Sc3AlSi2 in Immm; r2SCAN+rVV10; density: 3.24 g/cm³; energy above competing phases: 41 meV/atom; cohesive energy: 5.07 eV/atom; states at Fermi level: 0.55 per eV per atom
ordered KTe0.5Se1.5 in P2_1/c; r2SCAN+rVV10; density: 3.55 g/cm³; energy above competing phases: 8 meV/atom; cohesive energy: 2.90 eV/atom